C1 Si1 (P63mc), N_C at the C core of the vacancy-type Frank partial dislocation, 4H polytype, b = 1/4[0001], line direction ⟨11-20⟩, fault plane (0001), lowest-energy core found, one defect every 12.3 Å along the line
functional: HSE06 on r2SCAN geometries
remark: the same calculation in r2SCAN missed its lab check in Si
segregation energy to the dislocation for charge state +1, sign chosen so that positive means attraction: 0.83 eV

Al1 As1 (F-43m), Cu in an interstitial site at the As core of the perfect 60° dislocation, Burgers vector 1/2⟨110⟩, line along ⟨110⟩, glide plane (111), core structure: glide set, with a 5/7 ring and a single period, one defect per 16.1 Å of line
functional: HSE06 on r2SCAN geometries
remark: the same calculation in r2SCAN missed its lab check in Si; includes the potential of a charged line, which depends on the cell
segregation energy to the dislocation for charge state +1, sign chosen so that positive means attraction: 1.14 eV
segregation energy to the dislocation for charge state -1, sign chosen so that positive means attraction: 2.30 eV

GaAs (F-43m), interstitial Cu at the Ga core of the Frank partial of vacancy type, Burgers vector 1/3⟨111⟩, line along ⟨110⟩, fault plane (111), lowest core structure found, one defect per 16.0 Å of line
functional: HSE06 on r2SCAN geometries
remark: the same calculation in r2SCAN missed its lab check in Si; includes the potential of a charged line, which depends on the cell
defect–dislocation binding energy at E_F = E_V + 0.1 eV, positive for attraction: 0.62 eV
defect–dislocation binding energy at E_F = E_V + 1.22 eV, positive for attraction: 1.34 eV

Si (Fd-3m), sodium interstitial at the 90° Shockley partial, Burgers vector 1/6⟨112⟩, line along ⟨110⟩, glide plane (111), core structure: glide set, with the double-period reconstruction, one defect per 15.4 Å of line
functional: DFT-r2SCAN
remark: this method missed its lab check
defect–dislocation binding energy at E_F = E_V + 0.07 eV, positive for attraction: 1.33 eV
defect–dislocation binding energy at E_F = E_V + 0.59 eV, positive for attraction: 1.33 eV

InP (F-43m), interstitial Cu at the P core of the 30° Shockley partial, Burgers vector 1/6⟨112⟩, line along ⟨110⟩, glide plane (111), core structure: glide set, with its core atoms paired along the line, one defect per 16.7 Å of line
functional: HSE06 on r2SCAN geometries
remark: the same calculation in r2SCAN missed its lab check in Si; includes the potential of a charged line, which depends on the cell
defect–dislocation binding energy at E_F = E_V + 0.55 eV, positive for attraction: 0.31 eV
defect–dislocation binding energy at E_F = E_V + 1.29 eV, positive for attraction: 1.79 eV

Al1 N1 (P63mc), Ca substituting for Al at an a-type threading edge dislocation (TED), Burgers vector 1/3⟨11-20⟩, line along [0001], glide plane (1-100), core structure: 4 ring, one defect per 10.0 Å of line
functional: HSE06 on r2SCAN geometries
remark: the same calculation in r2SCAN missed its lab check in Si; the clean core has a lower form, which was corrected for
defect–dislocation binding energy at E_F = E_V + 0.5 eV, positive for attraction: 3.68 eV
defect–dislocation binding energy at E_F = E_V + 3.72 eV, positive for attraction: 3.61 eV

Ga1 N1 (P63mc), Ga-site Zn at a c-type TSD, Burgers vector b = [0001], ξ ∥ [0001], most stable core structure found, defect spacing of 10.4 Å along the dislocation line
functional: HSE06 on r2SCAN geometries
remark: the same calculation in r2SCAN missed its lab check in Si
defect–dislocation interaction energy at E_F = E_g/2 above the VBM, attraction counted as positive, charge +1 at the core and -1 in bulk: 1.17 eV
segregation energy to the dislocation for charge state +1, sign chosen so that positive means attraction: 4.14 eV
segregation energy to the dislocation for charge state -1, sign chosen so that positive means attraction: 0.71 eV

O1 Zn1 (P63mc), Zn-site Hg at an a+c mixed threading dislocation (TMD), slip vector 1/3⟨11-23⟩, slip plane (1-100), line sense [0001], minimum-energy core found, single defect in a cell 10.4 Å long along the line
functional: HSE06 on r2SCAN geometries
remark: the same calculation in r2SCAN missed its lab check in Si; may not be converged with the cell's size
defect–dislocation binding energy at E_F = E_V + 0.14 eV, positive for attraction: 0.80 eV
defect–dislocation binding energy at E_F = E_V + 2.45 eV, positive for attraction: 0.80 eV